{"compound": "Co2AgCu", "space_group": "#160", "system": "(11-20) facet, 7.8 Å film", "method": "r²SCAN", "vacuum work function [eV]": 4.25}